Ca₃MgC₆ in Pm by vdW-DF-cx (remark: doubtful: it includes the strain energy of another functional's geometry) -> excess enthalpy over a mechanical mixture of Pnnm Mg₂C₃ and Pnnm Ca₂C₃ 9.280 meV per atom
CaMgC3 in Pmn21 by PET-OMat-S (machine-learned potential) (remark: doubtful: the cell and its end members may not have kept one structure) -> excess enthalpy over a mechanical mixture of Pnnm Mg₂C₃ and Pnnm Ca₂C₃ 16.8 meV per atom